{"formula": "SrMg2Bi2", "sg": "No. 139", "xc": "MN15-L", "photon energy at which the absorption coefficient reaches 10 μm⁻¹ [eV]": 1.397, "reflectivity at 589 nm [%]": 48.45, "589 nm refractive index": 4.552, "k at 589 nm": 2.120, "193 nm refractive index": 0.607, "k at 193 nm": 1.951}
{"formula": "BiTaO4", "sg": "C2", "xc": "vdW-DF2", "photon energy at which the absorption coefficient reaches 10 μm⁻¹ [eV]": 3.684, "reflectivity at 589 nm [%]": 18.77, "589 nm refractive index": 2.529, "k at 589 nm": 0.000, "193 nm refractive index": 1.702, "k at 193 nm": 1.776}
{"formula": "SrMgAlNbO6", "sg": "No. 216", "xc": "mBJ", "photon energy at which the absorption coefficient reaches 10 μm⁻¹ [eV]": 4.793, "reflectivity at 589 nm [%]": 11.72, "589 nm refractive index": 2.041, "k at 589 nm": 0.000, "193 nm refractive index": 1.499, "k at 193 nm": 0.821}
{"formula": "RbKO", "sg": "No. 216", "xc": "r2SCAN meta-GGA", "photon energy at which the absorption coefficient reaches 10 μm⁻¹ [eV]": 3.327, "reflectivity at 589 nm [%]": 10.25, "589 nm refractive index": 1.942, "k at 589 nm": 0.000, "193 nm refractive index": 1.799, "k at 193 nm": 0.690}
{"formula": "LaSeCl", "sg": "No. 216", "xc": "HSE06 hybrid DFT", "photon energy at which the absorption coefficient reaches 10 μm⁻¹ [eV]": 4.396, "reflectivity at 589 nm [%]": 15.71, "589 nm refractive index": 2.313, "k at 589 nm": 0.000, "193 nm refractive index": 2.208, "k at 193 nm": 1.583}
{"formula": "LiSrBi", "sg": "No. 194", "xc": "HSE06 hybrid DFT", "photon energy at which the absorption coefficient reaches 10 μm⁻¹ [eV]": 2.136, "reflectivity at 589 nm [%]": 34.95, "589 nm refractive index": 3.836, "k at 589 nm": 0.450, "193 nm refractive index": 1.077, "k at 193 nm": 1.902}
{"formula": "K2TiF6", "sg": "Fm-3m", "xc": "B3PW91", "photon energy at which the absorption coefficient reaches 10 μm⁻¹ [eV]": 7.678, "reflectivity at 589 nm [%]": 3.687, "589 nm refractive index": 1.475, "k at 589 nm": 0.000, "193 nm refractive index": 1.656, "k at 193 nm": 0.000, "experiment": "K2TiF6 (P-3m1): refractive index = 1.475 (at 589 nm)"}
{"formula": "RbLi2CuSe2", "sg": "No. 107", "xc": "B3LYP", "photon energy at which the absorption coefficient reaches 10 μm⁻¹ [eV]": 4.586, "reflectivity at 589 nm [%]": 12.78, "589 nm refractive index": 2.113, "k at 589 nm": 0.000, "193 nm refractive index": 2.724, "k at 193 nm": 1.712}